{"formula": "La4Ni2Rh", "sg": "Fdd2", "xc": "DFT (r2SCAN)", "resistivity times mean free path along worst axis [×10⁻¹⁶ Ω m²]": 31.7}
{"formula": "PaPu2Zn6", "sg": "R-3m", "xc": "DFT (r2SCAN)", "resistivity times mean free path along worst axis [×10⁻¹⁶ Ω m²]": 36.0, "spin polarisation of current [%]": -35}
{"formula": "Mn2ZnN", "sg": "Cmcm", "xc": "DFT (r2SCAN)", "resistivity times mean free path along worst axis [×10⁻¹⁶ Ω m²]": 25.8}
{"formula": "BaSr2In", "sg": "Immm", "xc": "DFT (r2SCAN)", "resistivity times mean free path along worst axis [×10⁻¹⁶ Ω m²]": 32.1, "spin polarisation of current [%]": -10}